Crystal & System & Theory & Remark & Energy of the transition state less that on the clean surface, both relative to the gas [eV] \\
\hline
reaction Ru(C2H5)Cp(CO)2* + H* → RuCp(CO)2* + C2H6* on Ru(0001) precovered with 10.1 H per nm² & 1.59 nm² cell & optB88-vdW//rev-vdW-DF2 & the same calculation in rev-vdW-DF2 missed its lab check on clean surfaces' barriers; the barrier may be too high, as the path starts above the reactants' lowest state; the search may have missed a lower arrangement of the layer; the clean surface's cell may differ in width & 0.39 \\
the reaction HCOOH* → COOH* + H* on Mo(110) precovered with 1.7 PhEt per nm² & 1.75 nm² cell, PhEt: ethylbenzene & rev-vdW-DF2 & this method missed its lab check on clean surfaces' barriers; the barrier may be too high, as the path starts above the reactants' lowest state; the search may have missed a lower arrangement of the layer; the clean surface's cell may differ in width & 0.00 \\
Al(CH$_{3}$)$_{3}$(ads) → Al(CH$_{3}$)$_{2}$(ads) + CH$_{3}$(ads) on θ-CuAl$_{2}$(001) (Al termination, acetylacetonate precoverage 1.6 nm⁻²) & 1.83 nm² cell, acac: acetylacetonate & rev-vdW-DF2 & this method missed its lab check on clean surfaces' barriers; it binds differently on the clean surface; the clean surface's cell may differ in width & 0.12 \\
the reaction Si2H6* → SiH3SiH2* + H* on Si-terminated tetragonal MoSi2(112) precovered with 19.4 Mo per nm² & 1.24 nm² cell & optB88-vdW//rev-vdW-DF2 & the same calculation in rev-vdW-DF2 missed its lab check on clean surfaces' barriers; the surface itself rearranges; the layer rearranges into a lower form than its reference; only an estimate, as no saddle converged; it binds differently on the clean surface & -3.18 \\